Compound; Space group; System; Method; Result
Pb2Ge8Se3STe6; No. 8; -; PBEsol; "hole effective mass (harmonic mean over directions) 0.092 m0; mixing energy relative to PbGe4S2Te3 and PbGe4Se2Te3 in the Cm structure 1.305 meV/atom"
PdBa4P2; No. 122; Ir on the Pd site, 1 in every 4 substituted; PET-OMat-S (machine-learned potential); substitutional energy 1.56 eV